Simulation summary

- H interstitial in amorphous In-Ga-Mg-O (In:Ga:Mg = 1:1:1): DD-PBE0 (remark: a learned potential made the glass; the activation energy is too high, to judge by measurements on In-Ga-Zn oxides) standard deviation over samples of the long-range migration barrier from the deepest site, charge +1 0.30 eV
- interstitial H in amorphous SnO2: HISS (remark: a learned potential made the glass; the activation energy is too high, to judge by measurements on In-Ga-Zn oxides) standard deviation over samples of the long-range migration barrier from the deepest site, charge +1 0.22 eV
- H at an interstitial site in amorphous InGaZnO4 formed by cooling at 270 K/ps: HSE06 (relaxed in HSE06) (remark: a learned potential made the glass; the activation energy is too high, to judge by measurements) standard deviation over samples of the long-range migration barrier from the deepest site, charge +1 0.23 eV
- interstitial H in non-crystalline In-Zn oxide of metal ratio In:Zn = 5:1: HSE06 (remark: a learned potential made the glass; the activation energy is too high, to judge by measurements; some of HISS's saddles weren't converged) standard deviation over samples of the long-range migration barrier from the deepest site, charge +1 0.10 eV
- interstitial H in amorphous In-Si oxide (In:Si = 5:1): HSE06 (remark: a learned potential made the glass; the activation energy is too high, to judge by measurements on In-Ga-Zn oxides) standard deviation over samples of the long-range migration barrier from the deepest site, charge +1 0.19 eV